First-principles data

intermetallic Ta10CoIr (C2/m) by PET-OMat-S (machine-learned potential) → formation energy from the elements -0.14 eV atom⁻¹
HfWSi (hafnium tungsten silicide) (Pnma) by SG4 → formation energy from the elements -0.72 eV atom⁻¹
Al3P2As (P63mc) by PBEsol → formation energy from the elements -0.52 eV atom⁻¹
InAl2P3 (indium aluminum phosphide) (Cc) by r2SCAN → formation energy from the elements -0.62 eV atom⁻¹
Cs4PI (R-3m) by LAK (remark: doubtful: it includes the strain energy of another functional's geometry) → formation energy from the elements -0.81 eV atom⁻¹
RuWO5 (ruthenium tungsten oxide) (Amm2) by PBEsol → formation energy from the elements -1.62 eV atom⁻¹
RbZnAuS2 (rubidium zinc gold sulfide) (Cmme) by r²SCAN+SOC → formation energy from the elements -0.92 eV atom⁻¹
intermetallic Y3Ni2CuAl3 (P-62m) by PBEsol → formation energy from the elements -0.56 eV atom⁻¹
Ga5AlP3Sb3 (P3m1) by PBEsol → formation energy from the elements -0.22 eV atom⁻¹
Na2ThSb2 (P-3m1) by LDA → formation energy from the elements -0.61 eV atom⁻¹
TiSi4C5 (Imm2) by PBEsol → formation energy from the elements -0.17 eV atom⁻¹
LaYNi8Ge2 (lanthanum yttrium nickel germanide) (Immm) by MACE-MPA-0 (machine-learned potential) → formation energy from the elements -0.48 eV atom⁻¹